1. InTiSc2O [P4/mmm, #123]: HSE magnetic moment per atom 0.34 Bohr magnetons per atom
2. Ni5TiP [P4/mmm, #123]: GGA-PBEsol elastic stiffness coefficient c33 299.5 GPa, elastic stiffness coefficient c44 88.75 GPa, ν (Hill average) 0.332, longitudinal acoustic velocity (polycrystalline average) 6.419 km s⁻¹, polycrystalline shear wave velocity 3.220 km s⁻¹, Debye temperature from elastic wave velocities 477.3 K